Computed values

1. Gd2S3-type yttria (No. 62), +0.8% (001) biaxial strain: r2SCAN effective mass of electrons 0.70 mₑ